Calculated properties

Q: What does r2SCAN+rVV10 give for the band of the Si-O stretch of O bonded to Hf and Si (mixed with the Hf-O stretch of O bonded to Hf and Si; one mode per cell) at the reacting site before the step O-HfCl3* + tBuOH → O-HfCl2(OtBu)* + HCl (earlier: HfCl4 binds at O-H and loses Cl as HCl) on α-cristobalite SiO$_2$(101) with a single-silanol density of 4.9 nm⁻² (cell area 1.6 nm²) (remark: such values missed their lab check in r2SCAN+rVV10)?
A: The harmonic vibrational wavenumber ν̃ is 1030 cm⁻¹ and the harmonic wavenumber after deuteration (H → D) is 1032 cm⁻¹.